TiBa2O4 [I4/mmm], neutral V_O defect / DFT-r2SCAN (remark: unsure) / vacancy-induced change in total magnetic moment: 0.00 μB
Na4OBr2 [I4/mmm], neutral V_Br defect / DFT-r2SCAN / vacancy-induced change in total magnetic moment: 1 μB
GaZnAgSe3 [Cm], neutral V_Zn defect / DFT-r2SCAN (remark: unsure) / vacancy-induced change in total magnetic moment: 0.00 μB
HgAs2O6 [P-31m], neutral V_O defect / DFT-r2SCAN / vacancy-induced change in total magnetic moment: 0.00 μB
rhombohedral Al4C3 [R-3m], neutral Al vacancy / DFT-r2SCAN / vacancy-induced change in total magnetic moment: 1.13 μB
SbAsSe3 [Pnma], neutral V_Se defect / r2SCAN+rVV10 / vacancy-induced change in total magnetic moment: 0.00 μB
Mg2GeSe4 [I-42m], neutral Se vacancy / r2SCAN+rVV10 / vacancy-induced change in total magnetic moment: 0.00 μB
CaY2NS2 [P-3m1], neutral N vacancy / DFT-r2SCAN / vacancy-induced change in total magnetic moment: 0.00 μB
Ir2V [I4_1/amd], neutral Vac_Ir defect / DFT-r2SCAN / vacancy-induced change in total magnetic moment: -0.52 μB
K2Sn2Se5 [C2/c], neutral Se vacancy / r2SCAN+rVV10 / vacancy-induced change in total magnetic moment: 0.00 μB
InNb3O9 [Cc], neutral Nb vacancy / DFT-r2SCAN / vacancy-induced change in total magnetic moment: 1 μB
CdSiN2 [Pna21], neutral Si vacancy / DFT-r2SCAN / vacancy-induced change in total magnetic moment: 0.00 μB
Ag3Ca5 [I4/mcm], neutral V_Ca defect / DFT-r2SCAN / vacancy-induced change in total magnetic moment: 0.00 μB
K2HgSnTe4 [I-42m], neutral Te vacancy / r2SCAN+rVV10 / vacancy-induced change in total magnetic moment: 0.00 μB
CuBa2O3 [Immm], neutral V_O defect / r2SCAN+rVV10 / vacancy-induced change in total magnetic moment: 0.00 μB
L21 InAg2Y, neutral V_Y defect / DFT-r2SCAN / vacancy-induced change in total magnetic moment: 0.00 μB
CuCd2GaTe4 [I-42m], neutral Cu vacancy / DFT-r2SCAN / vacancy-induced change in total magnetic moment: 0.00 μB
Ag2GeTeSe2 [Imm2], neutral V_Ag defect / r2SCAN+rVV10 / vacancy-induced change in total magnetic moment: 0.00 μB
Zn4KP3 [R-3m], neutral V_Zn defect / DFT-r2SCAN / vacancy-induced change in total magnetic moment: 0.00 μB
argutite (GeO2), neutral V_O defect / DFT-r2SCAN / vacancy-induced change in total magnetic moment: 0.00 μB
Hg2CdTe2Se [Cmc21], neutral Se vacancy / r2SCAN+rVV10 / vacancy-induced change in total magnetic moment: 0.00 μB
Sr2GeO4 [P2_1/c], neutral V_O defect / DFT-HSE06 / vacancy-induced change in total magnetic moment: 0.00 μB
Bi2SbTe [R-3m], neutral V_Te defect / r2SCAN+rVV10 / vacancy-induced change in total magnetic moment: 0.00 μB
TiGeO4 [Cmcm], neutral V_O defect / DFT-r2SCAN / vacancy-induced change in total magnetic moment: 0.00 μB